HfZrO4 (space group Pc), Ga on Hf's site next to Ta on Hf's site, an ordered alloy, in its lowest form at each charge; r²SCAN (remark: not checked against measurements); lowest principal value of the force dipole tensor at defect charge q = 0 (positive when it dilates the crystal): -8.9 eV; P2 (q = 0), elastic dipole tensor eigenvalue with P1 ≤ P2 ≤ P3 (positive for expansion): -8.1 eV; elastic dipole tensor, max. principal value (q = 0, > 0 for expansion): 0.4 eV
HF-promoted hydrolytic cleavage of the Ge–F bond in the [GeF4-F]⁻ anion in water, plus 3 explicit H2O, etchant conc. 1 M, proceeding associatively; r2SCAN-D4/SMD//B3LYP-D4 (remark: this method missed its lab check); ΔG‡(25 °C, largest rise from reactants or any earlier minimum, incl. off-path): 70.1 kJ/mol; base-10 logarithm of the per-bond Eyring rate in s⁻¹ at 25 °C and an etchant concentration of 1 mol L⁻¹: 0.5
5-atom aluminum nucleus on the clean RuO2(110) surface, unreacted with the surface; r2SCAN+rVV10 (remark: this method missed its lab check; a larger cell may hold a lower, longer shape; rests on an intact structure that is metastable against reacting with the surface; the slab's magnetism may be an artefact; the flat form isn't level); ΔE(upright or heaped − flat-lying): 0.83 eV
monoclinic HfO2 (space group P21/c), Sc on Hf's site next to Si on Hf's site, charge -2, spin 1/2, about C1 symmetry, nucleus: O with 1 Si at 1.68 Å, 1 Hf at 2.09 Å and 1 Sc at 2.15 Å, 1.68 Å from the atom with the most spin; r2SCAN on HSE06 geometries; quadrupolar coupling constant χ of oxygen-17: -2.39 MHz; Voronoi spin population of the atom: 0.048 electrons
electron-impact ion-pair formation from the gas-phase TiCl4–pyridine adduct, giving TiCl3(py)⁺ and the Cl⁻ anion with the electron scattered, py: pyridine; r2SCAN-D4//ωB97X-D3(BJ) (remark: not checked against measurements); reaction threshold energy from thermochemistry at 0 K: 6.39 eV
the reaction N2O* → NO* + N* on Mo(110) precovered with 1.7 C6H6 per nm², 1.75 nm² cell; rev-vdW-DF2 (remark: not checked against measurements; an adsorbed state may be short-lived; it may split as it lands); reaction energy E_rxn, non-interacting separate adsorbates: -2.16 eV
O_i point defect near the interface of a-HfO2 on a-InGaZnO4, amorphous InGaZnO4 layer, 4.5 Å away from interface 2, bonded to 2 oxygen when the charge is +2, and to 1 indium and 2 zinc when it is -2, Fermi level at the top of the valence band of amorphous InGaZnO4, with respect to O2 molecules; r²SCAN (remark: one site in one model; not checked against measurements); E_f (q = 0): 1.26 eV
F⁻-mediated splitting of Sn(OH)F2-OSn(OH)3 (SnO2 model cluster) at its Sn–O bond under aqueous conditions, pathway with the entering group first bound to the metal, at 1 M etchant with 3 more explicit waters; PBE0-D3(BJ)/SMD//B3LYP-D4 (remark: this method missed its lab check; the change with temperature is unreliable; the metal has fewer neighbors than in many solids, so may react far more easily than its film; the metal may hold too few waters; ωB97M-V's barriers on metals are below measured ones; forms with a further bridge, which can be much lower, were left out); base-10 logarithm of the per-bond Eyring rate in s⁻¹ at 80 °C and an etchant concentration of 1 mol L⁻¹: 3.2